[r2SCAN] BaYCuS3 [Cmcm]: high-frequency relative permittivity = 6.03, phonon contribution to the static permittivity = 8.09, refr. index = 2.46, Δn = 0.159, optical reflectivity at photon energies below Eg = 0.178, αel = 20.8 Å³ per formula unit
[PBEsol with spin–orbit coupling] alpha-neptunium: resistivity temperature coefficient α at 300 K = 0.35 % per K, electrical resistivity at 77 K = 18 μΩ-cm, 300 K resistivity of a 8 nm line along the most conductive of the three axes = 100 μΩ-cm, current-weighted carrier mean free path ℓ (300 K) = 1.6 nm, Drude relaxation time at 300 K = 12 fs, κe (Wiedemann–Franz, 300 K) = 7.5 W/m·K
[r2SCAN] CaMg(AsO4)F [C2/c], absolute temperature 300 K: wavenumber below which vibrational modes carry 50% of the heat current = 106 cm-1, wavenumber below which vibrational modes carry 90% of the heat current = 377 cm-1
[r2SCAN+U] pyrochlore iron(III) fluoride, absolute temperature 300 K: lattice component of thermal conductivity (κl) = 5.1 W/m·K, phonon thermal conductivity of the isotopically pure crystal = 5.1 W/m·K, κL at 100 nm grain size = 3.6 W/m·K, phonon thermal diffusivity = 2.6 mm²/s, volumetric specific heat at constant volume = 1.97 MJ/(m³ K), heat-capacity-weighted anharmonic phonon linewidth as a percentage of frequency = 2.7
[r2SCAN+U and HSE06] PdCrF6 [P-1]: ν of the strongest IR band = 539 cm-1, IR intensity of the most intense mode = 831 km/mol, infrared intensity sum = 2706 km/mol, maximum polar-mode LO frequency ωLO = 654 cm-1
[r2SCAN] Sr2Sn(OH)8 [P21/c]: ε(0) = 8.5
[r2SCAN] strontium zinc tungstate [P21/c]: effective longitudinal optical phonon frequency = 67 meV
[r2SCAN] Na4Al3Ge3O12I [P-43n], at 300 K: frequency below which phonons contribute 50% of κL in 100 nm grains = 62 cm-1, frequency below which phonons contribute 90% of κL in 100 nm grains = 164 cm-1